First-principles data

rutile TaO2 in P42/mnm (+2.25% uniaxial strain along [100], other dimensions held) was studied in r2SCAN, where its density of states within about 0.2 eV of the Fermi level equals 0.355 states/eV per atom, its energy relative to the unstrained cell equals 6.852 meV/atom and its uniaxial stress, positive in tension equals 8.802 GPa.

BaYMn4P4 in P4/mmm was studied in PBEsol+SOC, where its density of states within about 0.2 eV of the Fermi level equals 0.766 states/eV per atom, its largest spin moment on one atom equals 1.302 μB and its largest orbital moment on one atom, in size equals 0.013 μB.

Hf3PAs in Cmcm was studied in HSE06, where its density of states within about 0.2 eV of the Fermi level equals 0.268 states/eV per atom.

Within BEEF-vdW, Rb2NbCl6 in Fm-3m is found to have a density of states within about 0.2 eV of the Fermi level of 1.377 states/eV per atom.

VB4 in Immm was studied in PBEsol, where its density of states within about 0.2 eV of the Fermi level equals 0.311 states/eV per atom.

PtTaS2Se2 in C2/m (on the lattice of HfTaS2Se2) was studied in TM, where its density of states within about 0.2 eV of the Fermi level equals 0.586 states/eV per atom.

Within PBEsol, Ti3PtSi4 in Pm (-1.5% uniaxial strain along [001]) is found to have a density of states within about 0.2 eV of the Fermi level of 0.651 states/eV per atom, an energy relative to the unstrained cell of 1.088 meV/atom and a uniaxial stress, positive in tension of -1.422 GPa.

PtInSi in P4/nmm (+1.5% uniaxial strain along [110]) was studied in vdW-DF2, where its density of states within about 0.2 eV of the Fermi level equals 0.339 states/eV per atom.